Formula; Symmetry; System; Theory; Remark; Result
monoclinic HfO2(001) on amorphous SiO2; -; "O atom (bonded to 2 Si at 1.67 to 1.71 Å and 1 Hf at 2.79 Å; 5.0 Å from the defect's centre; 1.1 Å into the amorphous SiO2 from the interface) at an O vacancy (charge +2; 2.5 Å into the monoclinic HfO2 from the interface) in a stack"; r2SCAN ΔSCF on HSE06 geometries; "atoms' shifts narrowly missed their lab check; one small model of the interface"; O 1s core-level shift relative to the same atom in the defect-free structure 0.89 eV
a-In–Ga–Zn–O with cation ratio In:Ga:Zn = 1:4:1; -; "O atom (bonded to 1 In and 2 Ga; 2.36 Å from the defect) at an O vacancy (charge 0; the missing O was bonded to 2 Ga and 1 Zn; nearest metals Ga at 1.5 Å, Ga at 1.6 Å, Zn at 2.7 Å, Ga at 3.0 Å and Ga at 3.5 Å)"; DFT (r2SCAN); "not checked against measurements; a learned potential made the glass; with the core hole its sign may differ"; "O 1s binding energy shift in the initial-state approximation, relative to the O mean in the pristine film -0.08 eV; change in the atom's initial-state O 1s binding energy on introducing the defect 0.12 eV"
amorphous Si4O5N2; -; reaction Si-N + HBr → Si-Br + H-N of one molecule with one Si-N bond, at one 1.62 Å bond picked for a low transition state, with the attacked Si bonded to 4 N, and the leaving N to 2 Si at an angle of 142° to the bond; r2SCAN+rVV10; "not checked against measurements; a learned potential made the glass"; E(pre-reaction complex) − E(empty glass) − E(free molecule) -0.43 eV
adsorbate-free Rh(111); -; "reaction MoCl4* → MoCl3* + Cl* (further dissociation; following MoCl5 → MoCl4* + Cl*; the grafted Mo is bonded to three Rh of the surface), 0.99 nm² cell"; rev-vdW-DF2//r2SCAN+rVV10; "not checked against measurements; its electronic state is in doubt; r2SCAN+rVV10's magnetism here may be an artefact"; "reaction energy (ΔE_rxn) 0.28 eV; reaction energy to the product at the most stable site found -0.27 eV"
cubic Y₂O₃; -; Al_Y-N_O, charge +3, on the Y site with 6 O at 2.25 to 2.33 Å, atom: Al with 3 O at 1.76 to 1.78 Å and 1 N at 1.91 Å, part of the defect; DFT (r2SCAN); -; ground-state q_Bader(Al) 2.44 e
isolated W adatom on Pt(111) under 3% biaxial compressive strain; -; -; RPBE; the same calculation in r2SCAN+rVV10 missed its lab check on metal adatoms; Ead, free-atom reference (negative for exothermic adsorption) -5.324 eV
rutile MgF₂; -; point defect Ce_Mg; DD-RSH-CAM; this charge state isn't settled; "minimum Ce–F interatomic distance in charge state -1 2.25 Å; magnitude of the Ce displacement from its lattice site for defect charge -1 0.38 Å; minimum Ce–F interatomic distance in charge state -2 2.28 Å; magnitude of the Ce displacement from its lattice site for defect charge -2 0.41 Å"
regular Si-O bond near the Al₂O₃/Si(001) interface; -; 0.0 Å into the Si from interface 1, the upper (001) face of Si against Al2O3, total charge 0, reaction: Si-O + HF → Si-F + H-O; RPBE + transition-state theory with a kT/h prefactor; "one path at one site in one model; not checked against measurements"; "decadic logarithm of the forward rate constant in 1/s, corrected for zero-point energy, at 125 °C -14.0; decadic logarithm of the forward rate constant in 1/s, corrected for zero-point energy, at 400 °C -2.8; log10 k_−1 (k_−1 in s⁻¹, reverse step, ZPE-corrected) at 125 °C 3.4; log10 k_−1 (k_−1 in s⁻¹, reverse step, ZPE-corrected) at 400 °C 7.5"
diffusion of the pair of substitutional Co and a vacancy on Al sites in bulk CsCl-type IrAl; -; -; DFT (r2SCAN); "not checked against measurements; its electronic state is unsure"; migration energy barrier 2.78 eV
near-interfacial V_N (H added) in Si₃N₄/Si(001); -; 2.1 Å into the amorphous Si3N4 from interface 1; hybrid DFT (HSE06); "one site in one model; one charge is only metastable; the glass itself may hold the carrier; the passivant doesn't stay bonded at the defect; includes a wider rearrangement of the stack; the defect moves or rebonds away from this site; this method missed its lab check"; E(+2/0) − EV, with EV of Si -0.59 eV
reaction 3 MoH2Cp2(g) + SiCl4(g) + 14 H2(g) → Mo3Si(s) + 15 C2H4(g) + 4 HCl(g); -; -; optB88-vdW//rev-vdW-DF2; this method missed its lab check, putting depositions too far uphill; "ΔE_elec of reaction 1.46 eV; reaction free energy at 200 °C with each gas at 1 bar 0.07 eV; reaction free energy at 300 °C with each gas at 1 bar -0.63 eV; reaction free energy at 400 °C with each gas at 1 bar -1.26 eV"
As vacancy in the interfacial region of pseudomorphic Al₀.₂₅Ga₀.₇₅As on GaAs(001); -; 0.7 Å into the GaAs from interface 1, at a site bonded to 4 Ga; hybrid DFT (HSE06); "one site in one model; one charge is only metastable; this method missed its lab check"; ΔQ between the relaxed geometries of charge states +3 and +1 14.6 amu^½ Å
gaseous TaCl3Br2; -; name: dibromotrichlorotantalum; G0W0@ωB97X-D3(BJ)//ωB97X-D3(BJ); not checked against measurements; "binding energy of occupied level 7 counted down from the HOMO, degenerate levels counted once 12.9 eV; binding energy of occupied level 8 counted down from the HOMO, degenerate levels counted once 13.0 eV; binding energy of occupied level 9 counted down from the HOMO, degenerate levels counted once 13.5 eV; binding energy of occupied level 10 counted down from the HOMO, degenerate levels counted once 13.5 eV; binding energy of occupied level 11 counted down from the HOMO, degenerate levels counted once 13.9 eV; binding energy of occupied level 12 counted down from the HOMO, degenerate levels counted once 14.3 eV"
vanadium silicide (V₃Si); Pm3̄n; vacancies created by randomly removing V atoms, 6.2 per 100 lattice sites, or 8% of the V sites, begun with parallel moments, atoms at rest, averaged over directions; PBEsol + Kubo-Greenwood; -; "residual resistivity ρ_↑ of the spin channel parallel to the initial magnetic moments 210 uOhm cm; residual electrical resistivity of the down-spin subband alone (initial moments taken as spin up) 210 uOhm cm"
a-In–Ga–Zn–O with cation ratio In:Ga:Zn = 3:2:1; -; "In atom (with a share of the trapped electrons; neighbours O at 2.09, 2.10, 2.22 and 2.22 Å; nearest metal Ga at 2.70 Å; 3.15 Å from the defect) at interstitial H (charge -1; as a hydroxyl; nearest metals Ga at 2.3 Å, In at 2.3 Å, In at 2.6 Å, In at 2.9 Å and Ga at 2.9 Å)"; r2SCAN ΔSCF; "not checked against measurements; a learned potential made the glass; it may ionize in a larger cell; metals trap two of the electrons, and in HSE06 such forms are almost never as stable as charge +1; without the cell's charged background, about 0.2 eV higher per unit of positive charge"; XPS chemical shift ΔEb of the In 3d level relative to its mean in the defect-free film -0.68 eV
polar orthorhombic (Pca21) HfO₂ with Sc on 6.25% of the cation sites and Mo on 3.12% of the cation sites; -; stress-free, one quasi-random Hf29Sc2MoO64 cell; DFT (r2SCAN); -; "mean strain-clamped static permittivity, electronic plus ionic 23.0; clamped static relative permittivity along a (long axis) 19.8; static dielectric constant along b at fixed strain 25.1; static dielectric constant along the polar c axis at fixed strain 24.2"